- a-SiC:H (42 at.% H, Si40C44H60), reaction Si-CH3 + HCl → Si-Cl + CH4 of one molecule with one Si-CH3 bond, at one 1.89 Å bond picked as typical, with the attacked Si bonded to 3 C and 1 Si, and the leaving C to 3 H and 1 Si at angles of 107°, 107° and 119° to the bond: PBE0-D3(BJ) on r²SCAN+rVV10 geometries (remark: the same calculation in r2SCAN+rVV10 missed its lab check on reaction energies; the glass is a bond-switching model) net reaction energy (zero at infinitely separated molecule and glass, byproduct evolved as free gas, exothermic negative) -1.25 eV
- H loss from cyclo[C(CH2CH3)CHCH(O)CHCH]* to the surface, giving cyclo[C(CHCH3)CHCH(O)CHCH]* + H*, on Ru(10-11): rev-vdW-DF2 dTS(C-H), breaking bond 1.42 Å, transition-state imaginary-mode wavenumber with immobile slab atoms, sign dropped 638 cm-1, net charge on the adsorbate at the saddle point (Bader partitioning) -0.95 e, zero-point vibrational energy correction to the forward reaction barrier -0.13 eV
- splitting of adsorbed BHN(C(CH3)(NCH3))(CH3) into surface-bound BH and N,N'-dimethylacetamidinate fragments on the (111) face of nickel, Me-amd: N,N'-dimethylacetamidinate: rev-vdW-DF2 dTS(B-N), breaking bond 2.20 Å, transition-state imaginary-mode wavenumber with immobile slab atoms, sign dropped 145 cm-1, net charge on the adsorbate at the saddle point (Bader partitioning) -0.23 e, zero-point vibrational energy correction to the forward reaction barrier -0.06 eV
- InGaZnO4 in the amorphous phase, Ga atom (bonded to 4 O at 1.81 to 1.92 Å), defect-free, quenched sample 5: DFT (r2SCAN) (remark: such values missed their lab check; a learned potential made the glass) ⁷¹Ga QCC (C_Q) 20.6 MHz, asymmetry parameter η of the electric field gradient tensor 0.67
- pristine molybdenum (110) substrate, C atom (bonded to H and 2 C, and to Mo of the surface; C-C 1.44 to 1.46 Å, C-surface Mo 2.46 Å) of intact adsorbed PhSH, coverage 0.89 per nm²: PBEsol ΔSCF on r²SCAN+rVV10 geometries (remark: not checked against measurements; at best metastable, as a reacted form is lower) core-level C 1s binding-energy shift (relative to C bonded to H and 2 C in gaseous PhSH, 1.39 and 1.40 Å from its heavy neighbours, after adding the adsorbate-free surface's work function) -0.66 eV
- zincblende SiGe (F-43m, cubic), N-for-Si substitution, an ordered alloy, charge 0, spin 1/2, about Td symmetry, nucleus: Ge with 4 Si at 2.40 to 2.41 Å, 7.05 Å from the atom with the most spin, mean of 12 alike: DD-PBE0 on HSE06 geometries spin-up minus spin-down electron count in the atom's Voronoi cell 0.002 electrons
- AlN (P63mc), slip by 1/3[-12-10] on (10-10), between atomic planes 1.79 Å apart, with 2×10²⁰ free electrons per cm³: PBEsol on r²SCAN geometries (remark: not checked against measurements) unstable stacking energy, atoms relaxed only perpendicular to the fault plane 2442 mJ/m²
- gas-phase reaction AlMe2(OtBu) → AlMe(OtBu) + Me: a collision-limit estimate on CCSD(T)//PBE0-D3(BJ) (remark: not checked against measurements) log10 of an upper bound on the high-pressure rate constant in s⁻¹ at 200 °C -19.8, log10 of an upper bound on the high-pressure rate constant in s⁻¹ at 300 °C -13.2, log10 of an upper bound on the high-pressure rate constant in s⁻¹ at 400 °C -8.5
- reaction Al(CH2CHCH2)(N(CH3)2)2* → Al(N(CH3)2)2* + CH2CHCH2* on Al/Co-terminated CoAl(110): harmonic transition-state theory on r²SCAN+rVV10//rev-vdW-DF2 (remark: the same calculation in rev-vdW-DF2 missed its lab check on barriers; the program warned about an electronic state; the slab's lower magnetic state isn't used) log10 of the forward rate coefficient in s⁻¹ at 200 °C 11.9, log10 of the forward rate coefficient in s⁻¹ at 300 °C 12.3, log10 of the forward rate coefficient in s⁻¹ at 400 °C 12.5
- Ta (Im-3m), free-standing 0.98 nm diameter [111] nanowire, 12 atoms per repeat, 300 K, current along the wire: DFT (r2SCAN) (remark: not checked against measurements; magnetic here, unlike the bulk, perhaps spuriously; functionals differ widely on its moments) ballistic conductance at E − EF = -0.2 eV 10.2 G₀, ballistic conductance at E − EF = -0.1 eV 10.0 G₀, ballistic conductance at E − EF = +0.1 eV 8.60 G₀, ballistic conductance at E − EF = +0.2 eV 9.39 G₀
- gaseous GaHBr2, name: dibromohydridogallium: ωB97M-V//ωB97X-D3(BJ) vertical IP 10.68 eV
- clean α-MoO3(010), ligand transfer O* + Hacac → O-H* + acac*, which hands acac to a top Mo atom (originally bonded to 6 O), 1.29 nm² cell: r²SCAN+rVV10 (remark: the slab may be too thin) O-Mo distance of the newly formed bond in the product 2.13 Å, H-O distance of the newly formed bond in the product 0.98 Å
- amorphous Si3N4 surface with 4.3 NH2 nm⁻² and 4.3 NH nm⁻², reaction N-H* + Mo(NtBu)2(NMe2)2 → N-Mo(NtBu)2(NMe2)* + HNMe2 (Mo(NtBu)2(NMe2)2 = bis(tert-butylimido)bis(dimethylamido)molybdenum), 2.33 nm² cell: r²SCAN+rVV10 (remark: not checked against measurements; its edge-sharing tetrahedra may be unusually reactive; one patch of a glass that a learned potential made; the slab has a lower form) reaction energy between isolated reactants and isolated products -0.75 eV
- TiAl3 (titanium trialuminide) (I4/mmm, tetragonal), O in an interstitial position, another low site, O next to 1 Ti and 4 Al, 1.83 Å from the nearest ideal Ti site: DFT (r2SCAN) minimum O-Ti distance 1.96 Å, minimum O-Al distance 2.01 Å
- C2H6 adsorbed on Al/Ir-terminated IrAl(110): optB88-vdW//rev-vdW-DF2 (remark: the same calculation in rev-vdW-DF2 missed its lab check) adsorption energy, with more negative values meaning stronger binding -0.28 eV, formation energy referenced to gas-phase CH4 and H2 0.44 eV
- one adsorbed Cu atom at an A-type step (square microfacet) of Cu(111) with an alternating Cu–Mg step edge: transition-state theory on r²SCAN+rVV10 (remark: this method missed its lab check on barriers; the adatom is metastable, as it's lower once it enters or rearranges the surface; the added element's arrangement is assumed) downhill hop rate across the step edge, per path, 25 °C 14 s⁻¹, downhill hop rate across the step edge, per path, 100 °C 3300 s⁻¹, downhill hop rate across the step edge, per path, 250 °C 1.7e+06 s⁻¹, downhill hop rate across the step edge, per path, 400 °C 5.4e+07 s⁻¹